First-principles data

the gas-phase reaction Pt(CH2CHCH2)2 → PtH(CH2CHCH2) + CH2CCH2 / transition-state theory on ωB97M(2)//PBE0-D3(BJ) with Lindemann falloff (remark: the same calculation in ωB97M-V missed its lab check on main-group rates; the saddle lies below the separated products; a bond opens before this saddle, over an unknown barrier) / log10 of an upper bound on the rate constant in s⁻¹ (300 °C, in 100 Pa of N2): -6.2
the gas-phase reaction CH2C(NH2)NH2 → CH2CNH2 + NH2 / a collision-limit estimate on ωB97M-V//PBE0-D3(BJ) with Lindemann falloff (remark: not checked against measurements) / log10 of an upper bound on the rate constant in s⁻¹ (300 °C, in 100 Pa of N2): -19.2